the bcc Mo(110) / about 4 Å of melt-quenched MoO3 / bcc Mo(110) junction, the lowest in energy of 3 small samples, listed from the bottom up, close-packed rows parallel by LAK + Landauer transport (remark: the same calculation in r2SCAN missed its lab check on sharp joins of pure metals; a learned potential made the glass; the film has reacted with the leads) => specific resistance 4.49 fΩ m², mean electron reflection probability 83.4 %, Landauer conductance per area 0.1856 ×10¹⁵ S/m²
the Σ7 (21-30)[0001] symmetric tilt grain boundary in hcp Ru by LAK + Landauer transport (remark: the same calculation in r2SCAN missed its lab check) => specific resistance 0.579 fΩ m², mean electron reflection probability 45.9 %, Landauer conductance per area 0.7924 ×10¹⁵ S/m²
the asymmetric 25.9° tilt grain boundary about [111], (-9 16 -7)/(-1 1 0) in fcc Rh by PBEsol + Landauer transport (remark: the same calculation in r2SCAN missed its lab check) => specific resistance 0.433 fΩ m², mean electron reflection probability (incident from the (-9 16 -7) grain) 49.7 %, mean electron reflection probability (incident from the (-1 1 0) grain) 50.2 %, Landauer conductance per area 1.153 ×10¹⁵ S/m²
the bcc Mo(110) / 4 atomic planes of hcp Ti(0001) / fcc Cu(111) junction, listed from the bottom up, matched at 10:9:12 surface cells, strained by up to 1.9%, each crystal's close-packed rows turned from the last one's by 0° then 29° by r²SCAN + Landauer transport (remark: this method missed its lab check on sharp joins of pure metals; an idealized interface) => specific resistance 5.03 fΩ m², mean electron reflection probability (incident from the lower Mo) 85.6 %, mean electron reflection probability (incident from the upper Cu) 84.8 %, Landauer conductance per area 0.1695 ×10¹⁵ S/m²
the Σ65 (970)[001] symmetric tilt grain boundary in bcc Ta by PBEsol+SOC + Landauer transport (remark: the same calculation in r2SCAN missed its lab check) => specific resistance 0.484 fΩ m², mean electron reflection probability 46.0 %, Landauer conductance per area 0.9505 ×10¹⁵ S/m²
the bcc W(110) / about 10 Å of melt-quenched Ti3SiN4 / bcc W(110) junction, the lowest in energy of 3 small samples, listed from the bottom up, close-packed rows parallel by LAK + Landauer transport (remark: the same calculation in r2SCAN missed its lab check on sharp joins of pure metals; a learned potential made the glass) => specific resistance 9.05 fΩ m², mean electron reflection probability 86.4 %, Landauer conductance per area 0.09540 ×10¹⁵ S/m²
Σ19 (331)[1-10] symmetric tilt grain boundary in rock-salt TaC by PBEsol+SOC + Landauer transport (remark: the same calculation in r2SCAN missed its lab check on pure metals' clean boundaries) => specific resistance 2.42 fΩ m², mean electron reflection probability 72.7 %, Landauer conductance per area 0.3007 ×10¹⁵ S/m²
the Σ11 (332)[1-10] symmetric tilt grain boundary in CsCl-type RhAl by PBEsol + Landauer transport (remark: the same calculation in r2SCAN missed its lab check on pure metals' clean boundaries) => specific resistance 3.45 fΩ m², mean electron reflection probability 59.8 %, Landauer conductance per area 0.1733 ×10¹⁵ S/m²
Σ17 (410)[001] symmetric tilt grain boundary in rock-salt ZrN by PBEsol + Landauer transport (remark: the same calculation in r2SCAN missed its lab check on pure metals' clean boundaries; its magnetic state is unsure) => specific resistance 1.20 fΩ m², mean electron reflection probability 56.2 %, Landauer conductance per area 0.4700 ×10¹⁵ S/m²
Σ49 (9-14)[11-2] symmetric tilt grain boundary in fcc Cu by r²SCAN + Landauer transport (remark: this method missed its lab check) => specific resistance 0.153 fΩ m², mean electron reflection probability 15.0 %, Landauer conductance per area 0.9786 ×10¹⁵ S/m²
contact between (111)-oriented fcc Cu and (110)-oriented CsCl-type ScAl, lower crystal first, 20:7 ratio of surface cells, max. strain 0.9%, 6° between close-packed directions of adjacent crystals by PBEsol + Landauer transport (remark: the same calculation in r2SCAN missed its lab check on sharp joins of pure metals; an idealized interface) => specific resistance 2.72 fΩ m², mean electron reflection probability (incident from the lower Cu) 79.8 %, mean electron reflection probability (incident from the upper ScAl) 42.0 %, Landauer conductance per area 0.2240 ×10¹⁵ S/m²
Al-terminated θ-CuAl₂(110)/O/Al₂-terminated θ-CuAl₂(110) junction with 14.7 O atoms/nm², bottom-to-top order, close-packed directions parallel by LAK + Landauer transport (remark: the same calculation in r2SCAN missed its lab check on sharp joins of pure metals; an idealized interface; may not be converged; a lower structure may exist) => specific resistance 18.8 fΩ m², mean electron reflection probability 94.3 %, Landauer conductance per area 0.05004 ×10¹⁵ S/m²
sigma-9 symmetric tilt boundary in face-centred cubic gold ((114) plane, [11̄0] rotation axis) by LAK + Landauer transport (remark: the same calculation in r2SCAN missed its lab check; a lower structure may exist; may depend on the cell's size) => specific resistance 0.127 fΩ m², mean electron reflection probability 10.0 %, Landauer conductance per area 0.7911 ×10¹⁵ S/m²
(213) twin boundary of C11b-structured MoSi₂ by LAK + Landauer transport (remark: the same calculation in r2SCAN missed its lab check on pure metals' clean boundaries; sensitive to the cell, as the crystal has few channels) => specific resistance 22.3 fΩ m², mean electron reflection probability 72.1 %, Landauer conductance per area 0.03233 ×10¹⁵ S/m²
the Σ13 (510)[001] symmetric tilt grain boundary in fcc Al by LAK + Landauer transport (remark: the same calculation in r2SCAN missed its lab check) => specific resistance 0.307 fΩ m², mean electron reflection probability 30.5 %, Landauer conductance per area 0.9938 ×10¹⁵ S/m²
Al-terminated θ-CuAl2(110) / one sheet of graphene / Al-terminated θ-CuAl2(110) junction, bottom-up order, 1:4:1 commensurate surface cells, strain magnitude ≤ 1.3%, twist of 28° then 28° between successive close-packed rows, sheet zigzag rows taken as its close-packed rows by LAK + Landauer transport (remark: the same calculation in r2SCAN missed its lab check on sharp joins of pure metals; an idealized interface; may not be converged) => specific resistance 33.4 fΩ m², mean electron reflection probability 96.7 %, Landauer conductance per area 0.02892 ×10¹⁵ S/m²
the Σ15 (5-12)[11-2] symmetric tilt grain boundary in CsCl-type RuAl by PBEsol + Landauer transport (remark: the same calculation in r2SCAN missed its lab check on pure metals' clean boundaries) => specific resistance 0.909 fΩ m², mean electron reflection probability 54.8 %, Landauer conductance per area 0.6023 ×10¹⁵ S/m²
Σ3 CSL asymmetric tilt boundary in bcc W (GB planes (332̄) and (1̄ 1̄ 14), rotation axis [11̄0]) by LAK + Landauer transport (remark: the same calculation in r2SCAN missed its lab check) => specific resistance 1.75 fΩ m², mean electron reflection probability (incident from the (33-2) grain) 55.6 %, mean electron reflection probability (incident from the (-1 -1 14) grain) 58.2 %, Landauer conductance per area 0.3254 ×10¹⁵ S/m²
Σ53 (720)[001] symmetric tilt grain boundary in fcc Ir by PBEsol+SOC + Landauer transport (remark: the same calculation in r2SCAN missed its lab check) => specific resistance 0.831 fΩ m², mean electron reflection probability 61.7 %, Landauer conductance per area 0.7424 ×10¹⁵ S/m²
asymmetric 22.6° grain boundary (13 -11 3)/(7 13 -9) (Σ13) in L12 Al3Sc by PBEsol + Landauer transport (remark: the same calculation in r2SCAN missed its lab check on pure metals' clean boundaries; a form of nearly equal energy has another resistance) => specific resistance 1.50 fΩ m², mean electron reflection probability (incident from the (13 -11 3) grain) 46.4 %, mean electron reflection probability (incident from the (7 13 -9) grain) 45.1 %, Landauer conductance per area 0.3051 ×10¹⁵ S/m²
C54 TiSi2(001) / 7 atomic planes of Ta-terminated rock-salt TaN(111) / C54 TiSi2(001) junction, layer sequence from the bottom, lattice-matched with 3:7:3 surface cells, maximum strain of 0.4%, close-packed rows rotated 18° and 18°, each relative to the crystal below, lattice parameters a < b < c by PBEsol + Landauer transport (remark: the same calculation in r2SCAN missed its lab check on sharp joins of pure metals; an idealized interface; a lower structure may exist) => specific resistance 3.75 fΩ m², mean electron reflection probability 66.9 %, Landauer conductance per area 0.1785 ×10¹⁵ S/m²
fcc Rh(111) / 7 atomic planes of N-terminated WC-type TaN(0001) / fcc Rh(111) junction, bottom/middle/top, surface cell ratio 16:13:16, ε_max = 1%, in-plane rotation of close-packed rows between adjacent crystals 14° (lower interface), 14° (upper interface), twin-related leads by PBEsol + Landauer transport (remark: the same calculation in r2SCAN missed its lab check on sharp joins of pure metals; an idealized interface) => specific resistance 8.14 fΩ m², mean electron reflection probability 94.8 %, Landauer conductance per area 0.1164 ×10¹⁵ S/m²
Al substituting for Ni at the asymmetric 35.4° grain boundary (1 -4 1)/(-11 -4 5) (Σ27) in CsCl-type NiAl, lowest arrangement found, 1.92 antisite atoms per nm² by LAK + Landauer transport (remark: the same calculation in r2SCAN missed its lab check on pure metals' clean boundaries) => specific resistance 0.714 fΩ m², mean electron reflection probability (incident from the (1 -4 1) grain) 41.3 %, mean electron reflection probability (incident from the (-11 -4 5) grain) 42.8 %, Landauer conductance per area 0.5884 ×10¹⁵ S/m²
the fcc Cu(111) / 4 atomic planes of CsCl-type RuAl(110) / fcc Cu(111) junction, listed from the bottom up, matched at 18:8:18 surface cells, strained by up to 1.6%, close-packed rows parallel, the two leads aligned by r²SCAN + Landauer transport (remark: this method missed its lab check on sharp joins of pure metals; an idealized interface; it has moments that may be an artifact) => specific resistance 1.92 fΩ m², mean electron reflection probability 68.2 %, Landauer conductance per area 0.3547 ×10¹⁵ S/m²